Calculated properties

| Compound | Symmetry | System | Functional | Remark | Result |
|---|---|---|---|---|---|
| Y2IrNiAl | Imm2 | Pd-on-Ir substitution, 16.7% Pd | r²SCAN | - | mean density of states in a window of roughly ±0.4 eV centred on EF 0.707 states/eV per atom |
| ordered NbW0.5Mo0.5S4 | Pm | Bi-on-Nb substitution (site 1 of 2), 1 in 4 | r2SCAN+D3(BJ) | - | mean density of states in a window of roughly ±0.4 eV centred on EF 0.346 states/eV per atom |
| Hf9TiIn2 | P4/mmm | - | mBEEF | - | mean density of states in a window of roughly ±0.4 eV centred on EF 1.031 states/eV per atom |
| B2 ruthenium monoaluminide | Pm-3m | Nb-on-Ru substitution, 1 in 16 | GGA-PBEsol | - | mean density of states in a window of roughly ±0.4 eV centred on EF 0.611 states/eV per atom |
| Y4Ge2N | I4/mmm | Sn-on-Ge substitution, 1 in 10 | DFT-LDA | - | mean density of states in a window of roughly ±0.4 eV centred on EF 0.619 states/eV per atom |
| Fe3Ni5 | R3m | Al-on-Ni substitution (site 1 of 5), 20% Al | GGA-PBEsol | - | mean density of states in a window of roughly ±0.4 eV centred on EF 1.273 states/eV per atom; spin polarisation in the vicinity of the Fermi level -37.94 %; total spin moment per cell 7.935 μB; maximum atom-resolved spin moment 2.383 μB |
| Fe3Co2Ni5 | P3m1 | - | DFT-LDA | - | mean density of states in a window of roughly ±0.4 eV centred on EF 1.478 states/eV per atom; spin polarisation in the vicinity of the Fermi level -18.00 %; maximum atom-resolved spin moment 2.148 μB |
| La3AgAl3Ge2 | P31m | neutral Ag-on-Al antisite, 27-atom cell | GGA-PBEsol | - | mean density of states in a window of roughly ±0.4 eV centred on EF 0.473 states/eV per atom |
| NbPd9Ag2 | P4/mmm | neutral Pd-on-Ag antisite, 24-atom cell | HISS | - | mean density of states in a window of roughly ±0.4 eV centred on EF 0.463 states/eV per atom |
| LaYP2 | P4/mmm | Ba-on-Y substitution, 1 in 8 | GGA-PBEsol | - | mean density of states in a window of roughly ±0.4 eV centred on EF 0.360 states/eV per atom |
| Fe4PtPd3 | Pmma | neutral Pd monovacancy (site 2 of 3), 32-atom cell | GGA-PBEsol | - | mean density of states in a window of roughly ±0.4 eV centred on EF 0.834 states/eV per atom; spin polarisation in the vicinity of the Fermi level -55.84 %; total spin moment per cell 51.2 μB; maximum atom-resolved spin moment 2.963 μB |
| AgZnGa | P3m1 | Al-on-Ga substitution, 1 in 9 | HSE | doubtful | mean density of states in a window of roughly ±0.4 eV centred on EF 0.311 states/eV per atom |
| NbPdGe | Pnma | - | HSEsol | - | mean density of states in a window of roughly ±0.4 eV centred on EF 0.421 states/eV per atom |
| Hf4TaSSe9 | P1 | neutral Se monovacancy (site 5 of 9), 30-atom cell | optB88-vdW | - | mean density of states in a window of roughly ±0.4 eV centred on EF 0.252 states/eV per atom |
| Pt3Ag | I4/mmm | - | DFT-LDA | - | mean density of states in a window of roughly ±0.4 eV centred on EF 1.133 states/eV per atom |
| Y6Ga2O | Fm-3m | - | r²SCAN | - | mean density of states in a window of roughly ±0.4 eV centred on EF 0.876 states/eV per atom |
| ordered Sn0.5Ge1.5C | P3m1 | - | r²SCAN | - | mean density of states in a window of roughly ±0.4 eV centred on EF 0.134 states/eV per atom |
| Pt2Pd5Al | Pbam | neutral N interstitial, 32-atom cell | GGA-PBEsol | - | mean density of states in a window of roughly ±0.4 eV centred on EF 0.904 states/eV per atom |
| TiNbZnSn | Pmmm | - | r²SCAN | - | mean density of states in a window of roughly ±0.4 eV centred on EF 0.480 states/eV per atom |
| Sc5Ga2Te | Fmmm | neutral Te monovacancy, 32-atom cell | r2SCAN-L | - | mean density of states in a window of roughly ±0.4 eV centred on EF 1.117 states/eV per atom |
| Hf2VC3 | I4/mmm | P-on-C substitution (next to 2 Hf and 4 V), 1 in 15 | MVS | - | mean density of states in a window of roughly ±0.4 eV centred on EF 0.290 states/eV per atom |
| HfRhNi4 | F-43m | - | mBEEF | - | mean density of states in a window of roughly ±0.4 eV centred on EF 1.098 states/eV per atom |
| HfSnS2Te2 | Imma | As substituting for Te, 1 in 8 | rev-vdW-DF2 | - | mean density of states in a window of roughly ±0.4 eV centred on EF 0.371 states/eV per atom |
| Cm3CdO4 | R-3m | neutral Cm-on-Cd substitution, 32-atom cell | r²SCAN | doubtful | mean density of states in a window of roughly ±0.4 eV centred on EF 0.290 states/eV per atom; spin polarisation in the vicinity of the Fermi level -0.60 % |